DFT results

DFT-r2SCAN predicts that ullmannite-type IrSbSe (remark: without LO-TO splitting) has a highest optical phonon frequency at Γ of 238 cm^-1.

DFT-r2SCAN predicts that CuGaO4Rh (space group P4_122, no. 91) (remark: without LO-TO splitting) has a highest optical phonon frequency at Γ of 624 cm^-1.

DFT-r2SCAN predicts that Ca3O18Sc2Se6 (space group R-3c, no. 167) has a phonon free energy at 50 K of 66 meV atom⁻¹, a phonon free energy at 100 K of 64 meV atom⁻¹, a phonon free energy at 200 K of 53 meV atom⁻¹, a phonon free energy at 298 K of 35 meV atom⁻¹, a phonon free energy at 600 K of -57 meV atom⁻¹ and a phonon free energy at 1000 K of -234 meV atom⁻¹.

DFT-r2SCAN gives InS (space group I4/mmm, no. 139) (remark: has imaginary modes) a high-frequency dielectric constant of 11.3, a n of 3.36, a birefringence of 0.280, a reflectivity below the band gap of 0.293, an optical polarizability of 8.26 Å³ per formula unit and a highest polar longitudinal optical phonon frequency of 299 cm^-1.

HSE06 + spin-orbit coupling predicts that electrons as charge carriers in O9Sr3W2 (space group R-3c, no. 167) (remark: The electrons are so heavy that they may hop rather than move in bands, which the calculation assumes) has a Seebeck coefficient S at T = 600 K and doping concentration 1e+18 cm⁻³ of -794 uV/K, a Seebeck coefficient S at T = 600 K and doping concentration 1e+19 cm⁻³ of -595 uV/K, a Seebeck coefficient S at T = 600 K and doping concentration 1e+20 cm⁻³ of -396 uV/K and a Seebeck coefficient S at T = 600 K and doping concentration 1e+21 cm⁻³ of -195 uV/K.

r2SCAN + spin-orbit coupling predicts that MgGa2SiAs4 (space group I-42m) has an undoped thermopower at 600 K with ∇T along a of -630 uV/K, an undoped thermopower at 900 K with ∇T along a of -429 uV/K, a Seebeck coefficient along c at zero doping and T = 600 K of -500 uV/K and a Seebeck coefficient along c at zero doping and T = 900 K of -318 uV/K.

HSE06 + spin-orbit coupling gives electrons as charge carriers in AcBr3 (space group P6_3/m, no. 176) a Seebeck coefficient S at T = 600 K and doping concentration 1e+18 cm⁻³ of -542 uV/K, a Seebeck coefficient S at T = 600 K and doping concentration 1e+19 cm⁻³ of -346 uV/K, a Seebeck coefficient S at T = 600 K and doping concentration 1e+20 cm⁻³ of -162 uV/K and a Seebeck coefficient S at T = 600 K and doping concentration 1e+21 cm⁻³ of -47 uV/K.

r2SCAN + spin-orbit coupling predicts that electrons as charge carriers in tetragonal CsN3 has a Seebeck coefficient S at room temperature and doping concentration 1e+18 cm⁻³ of -546 uV/K, a Seebeck coefficient S at room temperature and doping concentration 1e+19 cm⁻³ of -350 uV/K, a Seebeck coefficient S at room temperature and doping concentration 1e+20 cm⁻³ of -176 uV/K and a Seebeck coefficient S at room temperature and doping concentration 1e+21 cm⁻³ of -77 uV/K.